DFT results

GGA-PBEsol gives Cu2KNaS8Y4 (Amm2, orthorhombic) an E_form of -1.71 eV per atom. optB88-vdW gives Hf3S3Se2Te (P31m, trigonal) (remark: doubtful: it includes the strain energy of another functional's geometry) an E_form of -1.56 eV per atom.